First-principles data

| crystal | case | method | remark | isotropic hyperfine parameter a for ²⁷Al [MHz] | ²⁷Al anisotropic hyperfine constant b (A∥ = a + 2b) [MHz] |
|---|---|---|---|---|---|
| AlN | Ga–Ti complex (Ga_Al–Ti_Al), charge 0, spin 1/2, about C1 symmetry, nucleus: Al with 4 N at 1.86 to 1.90 Å, 3.17 Å from the atom with the most spin | r2SCAN on HSE06 geometries | the isotropic part lacks core polarization | 17.2 | 1.22 |